{"formula": "Pt", "sg": "Fm-3m", "case": "+2.4% biaxial strain in the (111) plane, other dimensions held", "xc": "BLYP", "electronic density of states at the Fermi level N(E_F) [states/eV per atom]": 2.401, "average Fermi velocity [10⁵ m/s]": 3.348, "E_strained − E_unstrained [meV per atom]": 24.00, "direction-averaged in-plane stress σ_ip (positive for tension) [GPa]": 8.328}